First-principles data

When V_O defect in amorphous In-Zn oxide, In/Zn = 5/1 is calculated with hybrid DFT (HSE06) (remark: a learned potential made the glass; not checked against measurements), the σ(Em,min) over sites, single vacancy hop, q = +2 is 0.28 eV.
We ran hybrid DFT (HSE06) on oxygen vacancy occupied by one hydrogen atom in low-density amorphous InGaZnO4 (ρ = 4.75 g/cm³) (remark: a learned potential made the glass; not checked against measurements) and found that its σ of the lowest single-hop energy barrier over sites, metal-bound H → hydroxyl, charge +1 is 0.39 eV and its standard deviation among sites of the lowest barrier to a single H jump between cations, q = +1 is 0.62 eV.